Computed values

According to a mean-field microkinetic model on rev-vdW-DF2 (worse than guessing on published processes), thermal atomic layer deposition of iridium on Ir(111) from alternating pulses of Ir(hfac)(CO)2 and H2O (doses: 10 Pa for 2 s then 100 Pa for 10 s, with 5 s purges, hfac: hexafluoroacetylacetonate) (remark: this model missed its lab check; the model has no sink for the precursor's carbon, so any that stays limits growth; no growth of Ir, with solid C favoured; that may be false, as this functional puts deposition too far uphill) has a net growth per cycle (GPC) of Ir at 100 °C of 0.14 atoms/nm². According to a mean-field microkinetic model on r2SCAN+rVV10//rev-vdW-DF2 (worse than guessing on published processes), thermal ABC-type ALD of IrAl (A = IrF6, B = Al(CH3)2Cl, C = H2) on Al/Ir-terminated IrAl(110) (doses: 10 Pa for 2 s then 100 Pa for 10 s then 100 Pa for 10 s, with 5 s purges) (remark: this model missed its lab check; saturation is unsure, as dense layers rebuild the surface; no growth of IrAl, with solid AlF3 favoured; that may be false, as this functional puts deposition too far uphill) has a net growth per cycle (GPC) of Ir at 100 °C of 0.0081 atoms/nm².